formula	case	theory	remark	result
hydrogen adatom on NH-precovered ruthenium (0001) (9.8 × 10¹⁴ NH per cm²)	slab cell with a surface area of 1.02 nm²	RPBE//rev-vdW-DF2	the same calculation in rev-vdW-DF2 missed its lab check on clean surfaces	E_f [reference species: H2(g)] 0.04 eV; ΔE_ads relative to the clean surface (positive = weaker adsorption) 0.51 eV
SiCl adsorbate on Mo(321)	-	RPBE//rev-vdW-DF2	the same calculation in rev-vdW-DF2 missed its lab check; some starts fell apart, so it may be short-lived	energy of formation from SiH4(g), HCl(g) and H2(g) -2.33 eV
interstitial O in amorphous InGaZnO4 of low density (5.24 g/cm³)	mean over sites, Fermi level at the conduction band minimum, against ½O2	HISS	a learned potential made the glass; not checked against measurements, and a related check on crystals missed	E_form, charge state 0 0.87 eV; E_form, charge state -2 -1.98 eV